First-principles data

## rhombohedral ordered GaP0.4As0.4Sb0.2 (R3m, No. 160), +1% biaxial strain in the (10-10) plane, other dimensions held
r²SCAN results
remark: without LO-TO splitting
highest zone-center phonon frequency: 359 cm-1